We ran r²SCAN on Y4PdGa12 (Im-3m) and found that its average atomic basin volume of yttrium from Bader analysis is 15.6 Å3, its average atomic basin volume of palladium from Bader analysis is 20.9 Å3 and its average atomic basin volume of gallium from Bader analysis is 19.4 Å3.
We ran r2SCAN+rVV10 on Tl6BrCl5 (C2/m) and found that its average atomic basin volume of thallium from Bader analysis is 32.2 Å3, its average atomic basin volume of bromine from Bader analysis is 38.3 Å3 and its average atomic basin volume of chlorine from Bader analysis is 32.4 Å3.
We ran r2SCAN+rVV10 on CsTlCu2I4 (I222) and found that its ΔE_f is -0.64 eV/atom.
When C26H20FeN10O4S2 (P-1) is calculated with HSE06, the computed band gap E_g is 1.82 eV.
When Na3MnZr2Se6 (C2/m) is calculated with r²SCAN, the Mn 3d partial density of states at the Fermi level per eV per Mn atom is 0.19, the Zr 4d partial density of states at the Fermi level per eV per Zr atom is 1.34 and the Se 4p partial density of states at the Fermi level per eV per Se atom is 0.072.
When CrFe2Pt (I4/mmm) is calculated with r²SCAN, the net magnetization is 0.62 μB per atom.
We ran r²SCAN on Sr2Ga7Sn (P-4m2) and found that its ΔE_f is -0.42 eV/atom.
When Ti8PtAg3 (P4/mmm) is calculated with r²SCAN, the N(E_F) including spin-orbit coupling is 0.52 per eV per atom.